Computed values

DFT-HSE06 run on Co3Al [Pmmn] finished: computed energy gap = 0.00 eV